GaN (0001) face covered with adsorbed hydrogen, neutral Al atom on Ga's site, three out of four top-layer atoms carry H, 1.05 nm² simulation cell; HSE06-D3(BJ)//r2SCAN+rVV10 (remark: r2SCAN+rVV10 missed its lab check); segregation energy from the fifth atomic layer to the top atomic layer (a covered site) (negative if favourable): 0.59 eV; segregation energy from the fifth atomic layer to the top atomic layer (a threefold site) (negative if favourable): 0.34 eV; segregation energy from the fifth to the third atomic layer (negative if favorable): 0.00 eV
GaN (0001) face covered with adsorbed hydrogen, neutral B atom on Ga's site, three out of four top-layer atoms carry H, 1.05 nm² simulation cell; RPBE//r2SCAN+rVV10 (remark: r2SCAN+rVV10 missed its lab check); segregation energy from the fifth atomic layer to the top atomic layer (a covered site) (negative if favourable): -0.51 eV; segregation energy from the fifth atomic layer to the top atomic layer (a threefold site) (negative if favourable): -1.10 eV; segregation energy from the fifth to the third atomic layer (negative if favorable): -0.22 eV